Ru2RhAl3 in P4/mmm, (110) surface, 6.3 Å film | DFT (r2SCAN) | DOS near E_F (about ±0.2 eV): 0.676 states/eV per atom
Nb4 Ni1 Pt1 in P2/m, #10 | optPBE-vdW | DOS near E_F (about ±0.4 eV): 0.844 states/eV per atom | E_mix (ref. Nb2Pt and Nb2Ni, both Fmmm): -10.75 meV per atom
Br4 Cl2 Re1 Tl2(110) in C2/m, #12, slab thickness = 5.7 Å | DFT (r2SCAN) (remark: not the ground state) | surface energy γ: 0.06 J/m2
VFe2SnPb2 in Amm2 | DFT (r2SCAN) | mass per unit volume: 9.464 g/cm3 | mean NN distance: 2.710 angstrom | lattice parameter along the a axis: 4.566 angstrom | unit-cell parameter b: 5.426 angstrom | c-axis length: 9.854 angstrom | average bond length from Sn to its 6 closest atoms: 2.768 angstrom
BaZn3Ga4 in P4/mmm, neutral Ba vacancy, 32-atom cell, from the pure elements | DFT (PBEsol) | E_form: 3.41 eV
Br6 K2 Ru1(001) in C2/m, #12, slab thickness = 11.8 Å | v2-sregTM | magnetic moment per atom: 0.22 μB per atom
Ca1 La1 Si2(001) in Cmcm, #63, slab thickness = 6.6 Å | DFT (r2SCAN) | DOS near E_F (about ±0.2 eV): 0.387 states/eV per atom
Mn1 O4 Rb1 in Pnma, #62 | r2SCAN+rVV10 | calculated max. energy gap near E_F: 2.251 eV | calculated HOMO-LUMO gap: 2.251 eV